Simulation summary

Compound, Symmetry, Theory, Rigidity modulus [GPa], Elastic modulus [GPa]
RbGaSe3, #14, r2SCAN+rVV10, 6, 15
HgZn3S4, P-43m, r2SCAN+rVV10, 27, 72
CaScS2, #166, DFT-PBEsol, 56, 138
SrPtSb, #187, DFT-r2SCAN, 28, 73
Ni6GaGe2Sb, #63, DFT-r2SCAN, 53, 142
Ba2Ta2O7, #139, r2SCAN+rVV10, 62, 165
MnPdTeO6, #149, r2SCAN+U, 74, 190
SrMgGe, P4/nmm, DFT-r2SCAN, 33, 80
In19As14Te7, P31m, r2SCAN+rVV10, 18, 47
Ti8TaW11N20, #6, DFT-r2SCAN, 254, 617
Zr3Ru4Bi, #123, r2SCAN+rVV10, 63, 171
Sc2Hf5NbN8, #123, DFT-r2SCAN, 171, 423
Ta4W3As2, I4/mmm, DFT-r2SCAN, 99, 237
TaSe, R-3m, r2SCAN+rVV10, 28, 72
NiPt3Zn4, #139, DFT-r2SCAN, 68, 183
TlAg2AlS4, I-4, r2SCAN+rVV10, 14, 40
KIr8Ga6Bi2, #123, DFT-r2SCAN, 44, 112
CdSc4Hf(AsO4)6, #44, DFT-r2SCAN, 72, 187
HfMo7, C2/m, DFT-r2SCAN, 106, 278
FeAl8(AsO4)9, #5, r2SCAN+U, 25, 61
K3SbSe3S, #161, r2SCAN+rVV10, 7, 19
Hf3Ti3C2N3, #8, DFT-r2SCAN, 155, 379
Fe2WAl, #225, DFT-r2SCAN, 122, 300
AlTi4Ge2AsO16, #51, DFT-r2SCAN, 127, 322